DFT results

Q: What does transition-state theory on ωB97M-V//r2SCAN+rVV10 with a CCSD(T) cluster correction give for the reaction O-H* + GaMe3 → O-GaMe2* + CH4 (first ligand exchange) on Si(100)-(2×1), with one OH and one H on each dimer, and every OH on the same side of the row (1.18 nm² cell) (remark: r2SCAN+rVV10 missed its lab check on barriers)?
A: The log10[k(300 °C)/s⁻¹], starting from the adsorbed state is 4.3 and the log10[k(400 °C)/s⁻¹], starting from the adsorbed state is 5.6.

Q: What does transition-state theory on RPBE//r2SCAN+rVV10 give for the etch step (*O)3Si(OH) + HF(g) + H2O(g) → (*O)3SiF + H2O(g) + H2O(g) (HF replacing OH, with H2O as the proton's relay) on amorphous SiO2 (4.1 OH/nm²) (at a site where one Si atom starts bonded to O at 1.59, O at 1.61, O at 1.64, O at 1.65 Å, 1.45 nm² cell) (remark: r2SCAN+rVV10 missed its lab check on barriers; one patch of a glass that a learned potential made; one site of one small amorphous model; the surface is metastable, as it has a lower form)?
A: The log10 of the kinetic constant in s⁻¹ for the adsorbed molecule passing over the barrier at 25 °C is -11.0, the log10 of the kinetic constant in s⁻¹ for the adsorbed molecule passing over the barrier at 250 °C is -1.3 and the log10 of the kinetic constant in s⁻¹ for the adsorbed molecule passing over the barrier at 600 °C is 3.9.

Task: estimate the transition-state theory on RPBE//r2SCAN+rVV10 result for the reaction H2O(g) → OH* + H* (dissociative adsorption; OH goes to the Si atom and H to the Ge atom) at neighbouring atoms of two dimers in one row (bare Si and bare Ge) on adsorbate-free Si(001)-(2×1) (2.36 nm² cell) (remark: r2SCAN+rVV10 missed its lab check on barriers; the adsorbed state is at another site; the path was followed in a higher electronic state).
Answer: log10[k(400 °C)/s⁻¹], starting from the adsorbed state 8.9, log10[k(600 °C)/s⁻¹], starting from the adsorbed state 9.7, log10[k(800 °C)/s⁻¹], starting from the adsorbed state 10.1 and log10[k(1000 °C)/s⁻¹], starting from the adsorbed state 10.5